First-principles data

Na1 Sb1 Se2 (space group Fd-3m) by r2SCAN+rVV10 -> ΔH<sub>f</sub> -0.73 eV/atom
Cd1 F23 Mg8 Na7 O1 (space group Pm) by r2SCAN+rVV10 -> ΔH<sub>f</sub> -3.46 eV/atom
CdIn32Sn8S31 (space group P1) by HSEsol -> ΔH<sub>f</sub> -0.56 eV/atom
Mg5BeAl8Si6C15 (space group Cmcm) by LDA -> ΔH<sub>f</sub> -0.11 eV/atom
Hf3Nb2Sb3 (space group I4cm) by r²SCAN -> ΔH<sub>f</sub> -0.40 eV/atom
Bi4 O12 Ru3 (space group I-43d) by r²SCAN -> ΔH<sub>f</sub> -0.91 eV/atom
Bi1 Cu1 O2 Pb1 Te1 (space group P4/nmm) by r2SCAN+rVV10 -> ΔH<sub>f</sub> -0.85 eV/atom
CuMg31Ti7NbN32 (space group P1) by r2SCANh -> ΔH<sub>f</sub> -1.13 eV/atom
Ba4Sr3O2(O2)5 (space group C2/m) by HSE06 -> ΔH<sub>f</sub> -2.00 eV/atom
Al14 Mg3 O24 (space group Cm) by r²SCAN -> ΔH<sub>f</sub> -3.26 eV/atom
In1 Mg2 N1 (space group P6<sub>3</sub>/mmc) by r²SCAN -> ΔH<sub>f</sub> -0.56 eV/atom
B4 H2 N4 O7 Si4 (space group P-1) by r²SCAN -> ΔH<sub>f</sub> -2.02 eV/atom
Pt3PbGe2 (space group Cmcm) by r²SCAN -> ΔH<sub>f</sub> -0.41 eV/atom
As1 Co2 Ge1 (space group Pmn2<sub>1</sub>) by r²SCAN -> ΔH<sub>f</sub> -0.17 eV/atom
Hg1 O27 Sr26 (space group Fm-3m), no spin by r²SCAN -> ΔH<sub>f</sub> -2.88 eV/atom
C4 Mo4 Sn1 Ti2 Zn1 (space group P-6m2) by r²SCAN -> ΔH<sub>f</sub> -0.36 eV/atom
Ni1 S4 Ti2 (space group P2/m) by r²SCAN -> ΔH<sub>f</sub> -1.32 eV/atom
AcRhSi3 (space group C2/m) by r²SCAN -> ΔH<sub>f</sub> -0.72 eV/atom
Na2Ca2(SO4)3 (space group I213) by PBEsol -> ΔH<sub>f</sub> -2.10 eV/atom
La1 Ni4 Si1 (space group Cmmm) by PBEsol -> ΔH<sub>f</sub> -0.56 eV/atom
LaAlTeO6 (space group P-31c) by r²SCAN -> ΔH<sub>f</sub> -2.59 eV/atom
Li1 O24 Sr7 Ta4 V4 (space group P1) by r2SCAN+U -> ΔH<sub>f</sub> -3.17 eV/atom
delta-HfN, no spin by r²SCAN -> ΔH<sub>f</sub> -1.88 eV/atom [measured: HfN (cubic, Fm-3m): formation enthalpy = -88.24 kcal/mol]
Bi1 Ga1 Rh2 (space group P4/nmm) by r²SCAN -> ΔH<sub>f</sub> -0.40 eV/atom